Calculated properties

Nb4SiTe4 (Pbam), 600 K
functional: r²SCAN+rVV10
upper cut-off frequency enclosing 50% of the integrated spectral thermal conductivity κ(ω) for 100 nm grains: 45 cm-1
upper cut-off frequency enclosing 90% of the integrated spectral thermal conductivity κ(ω) for 100 nm grains: 306 cm-1

ZrSiS (P4/nmm)
functional: r²SCAN
vibrational Helmholtz free energy at 50 K: 48 meV atom⁻¹
vibrational Helmholtz free energy at 100 K: 46 meV atom⁻¹
vibrational Helmholtz free energy at 200 K: 36 meV atom⁻¹
vibrational Helmholtz free energy at 298 K: 17 meV atom⁻¹
vibrational Helmholtz free energy at 600 K: -82 meV atom⁻¹
vibrational Helmholtz free energy at 1000 K: -271 meV atom⁻¹